DFT results

rSCAN predicts that trigonal ordered Ta₀.₅Nb₁.₅Mo in P-3m1 (remark: doubtful: it includes the strain energy of another functional's geometry) has a mixing enthalpy with respect to Pm-3m TaNb and Pm-3m NbMo of 10.32 meV atom⁻¹.